Computed values

HfVAl$_6$ (P4/mmm, #123)
functional: r²SCAN
e-ph resistivity at room temperature (I ∥ ab): 17.03 μΩ cm
e-ph resistivity at room temperature (I ∥ c): 25.75 μΩ cm
λ$_{ep}$: 0.120
electron mean free path (EMFP) at room temperature: 15.64 nm

LaAl$_2$B$_2$ (P-3m1, #164), lattice parameters set to LaAl$_2$C$_2$ values
functional: r²SCAN
e-ph resistivity at room temperature (I ∥ ab): 16.13 μΩ cm
e-ph resistivity at room temperature (I ∥ c): 17.91 μΩ cm
λ$_{ep}$: 0.380
electron mean free path (EMFP) at room temperature: 8.882 nm

ZrWAlC (P-3m1, #164)
functional: r²SCAN
e-ph resistivity at room temperature (I ∥ ab): 24.29 μΩ cm
e-ph resistivity at room temperature (I ∥ c): 132.0 μΩ cm
electron mean free path (EMFP) at room temperature: 6.962 nm

CTi$_2$ (P-3m1, #164)
functional: PBEsol
e-ph resistivity at room temperature (I ∥ ab): 17.77 μΩ cm
e-ph resistivity at room temperature (I ∥ c): 38.28 μΩ cm
λ$_{ep}$: 0.243
electron mean free path (EMFP) at room temperature: 7.247 nm

IrPt (P4/mmm, #123)
functional: r²SCAN
e-ph resistivity at room temperature (I ∥ ab): 9.560 μΩ cm
e-ph resistivity at room temperature (I ∥ c): 8.239 μΩ cm
λ$_{ep}$: 0.559
electron mean free path (EMFP) at room temperature: 4.921 nm

LaScNi$_4$In$_2$ (P-6m2, #187), lattice parameters set to LaYNi$_4$In$_2$ values
functional: PBEsol
e-ph resistivity at room temperature (I ∥ ab): 21.83 μΩ cm
e-ph resistivity at room temperature (I ∥ c): 57.33 μΩ cm
λ$_{ep}$: 0.383
electron mean free path (EMFP) at room temperature: 5.280 nm

GaAl$_5$N$_5$P (P3m1, #156), (0001)-plane biaxial strain: +1%
functional: PBEsol
remark: doubtful
e-ph resistivity at room temperature (I ∥ ab): 189.0 μΩ cm
e-ph resistivity at room temperature (I ∥ c): 832.9 μΩ cm
λ$_{ep}$: 0.752
electron mean free path (EMFP) at room temperature: 4.572 nm

TiSnTe (P4/nmm, #129)
functional: r²SCAN
remark: doubtful
e-ph resistivity at room temperature (I ∥ ab): 42.71 μΩ cm
e-ph resistivity at room temperature (I ∥ c): 475.9 μΩ cm
λ$_{ep}$: 0.150
electron mean free path (EMFP) at room temperature: 6.917 nm

RuRh2Pt (I-4m2)
functional: r²SCAN
e-ph resistivity at room temperature (I ∥ ab): 8.392 μΩ cm
e-ph resistivity at room temperature (I ∥ c): 10.36 μΩ cm
λ$_{ep}$: 0.489
electron mean free path (EMFP) at room temperature: 5.652 nm

HfTiN2 (P-3m1)
functional: r²SCAN
e-ph resistivity at room temperature (I ∥ ab): 40.48 μΩ cm
e-ph resistivity at room temperature (I ∥ c): 11.68 μΩ cm
λ$_{ep}$: 0.477
electron mean free path (EMFP) at room temperature: 6.058 nm

BaNiSn$_3$ (I4mm, #107), lattice parameters set to SrNiSn$_3$ values
functional: r²SCAN
e-ph resistivity at room temperature (I ∥ ab): 16.73 μΩ cm
e-ph resistivity at room temperature (I ∥ c): 23.80 μΩ cm
λ$_{ep}$: 0.287
electron mean free path (EMFP) at room temperature: 11.51 nm

CdAg$_3$ (P-6m2, #187)
functional: PBEsol
e-ph resistivity at room temperature (I ∥ ab): 3.961 μΩ cm
e-ph resistivity at room temperature (I ∥ c): 3.210 μΩ cm
λ$_{ep}$: 0.244
electron mean free path (EMFP) at room temperature: 27.68 nm

Nb$_3$Ru$_4$Ag (I4/mmm, #139), lattice parameters set to Nb$_3$Ru$_4$Cu values
functional: r²SCAN
e-ph resistivity at room temperature (I ∥ ab): 37.56 μΩ cm
e-ph resistivity at room temperature (I ∥ c): 40.67 μΩ cm
λ$_{ep}$: 0.511
electron mean free path (EMFP) at room temperature: 20.02 nm

YTiSi (P4/nmm, #129)
functional: r²SCAN
e-ph resistivity at room temperature (I ∥ ab): 53.31 μΩ cm
e-ph resistivity at room temperature (I ∥ c): 113.7 μΩ cm
λ$_{ep}$: 0.362
electron mean free path (EMFP) at room temperature: 3.207 nm

HfTi2NbN4 (P3m1)
functional: r²SCAN
e-ph resistivity at room temperature (I ∥ ab): 132.7 μΩ cm
e-ph resistivity at room temperature (I ∥ c): 33.58 μΩ cm
λ$_{ep}$: 0.885
electron mean free path (EMFP) at room temperature: 2.382 nm

WPd$_3$ (I4/mmm, #139)
functional: PBEsol
e-ph resistivity at room temperature (I ∥ ab): 13.34 μΩ cm
e-ph resistivity at room temperature (I ∥ c): 41.46 μΩ cm
λ$_{ep}$: 0.320
electron mean free path (EMFP) at room temperature: 6.697 nm